Simulation summary

According to RPBE ΔSCF on r2SCAN+rVV10 geometries, a surface Mo atom (bonded to 10 Mo, and to S of the adsorbate; 0.1 Å above the adsorbate-free surface's top heavy atom; one of 2 alike) beside intact adsorbed EtSH on pristine Mo(110) (coverage 0.89 per nm²) (remark: its lab check passed, but had no case like this; at best metastable, as a reacted form is lower) has a Mo 3d5/2 BE (vs. E$_F$, one-point calibration to experiment) of 227.71 eV and a Mo 3d5/2 core-level shift with respect to the substrate line of -0.19 eV. At the PBEsol ΔSCF on r2SCAN+rVV10 geometries level, a Mo atom (in F5Mo; bonded to 5 F, and to Co of the surface) of reacted MoF6 (split into F5Mo (on Co) and F (on Co)) on bare Co(0001) (coverage 1.19 per nm²) (remark: its lab check passed, but had no case like this; its calibration, in a metal, may not carry over; other products may be lower; about the mean of a spin-split line; less sure for a transition metal in a compound) shows a Mo 3d5/2 BE (vs. E$_F$, one-point calibration to experiment) of 229.85 eV.